crystal  case  method  remark  shortest Ni–Si bond length [Å]  distance from Ni to its farthest bonded Si neighbor [Å]  bond length between surface Ni and adsorbate Cl [Å]
bare NiSi(010), in the setting Pnma, whose b is the shortest axis  surface Ni atom (bonded to 4 Si, and to Cl of the adsorbate; 0.2 Å above the adsorbate-free surface's top heavy atom; one of 2 alike) beside intact adsorbed SiMeCl3, coverage 0.89 per nm²  r²SCAN+rVV10  the thin slab distorts; the surface is metastable, as it has a lower form; at best metastable, as a reacted form is lower  2.24  2.37  2.34